DFT results

Formula & Space group & System & Method & Remark & Linear pressure coefficient of ε(0/-1) − E$_{VBM}$ [meV/GPa] & Rate of change with pressure of E$_{C}$ − E$_{T}$ for the (0/-1) level [meV/GPa] \\
\hline
rhombohedral LaAlO$_{3}$ & R$\bar{3}$c, no. 167 & $\mathrm{Ca_{La}}$, in its lowest form at each charge & DD-r²SCAN & rough, as the host's stress is far from linear; not checked against measurements & -2 & -6 \\
low quartz (SiO$_{2}$) & - & $\mathrm{Mg_{Si}}$–$\mathrm{Na_{i}}$ center, in its lowest form at each charge & r2SCAN & depends on the cell's size; not checked against measurements & -6 & 99 \\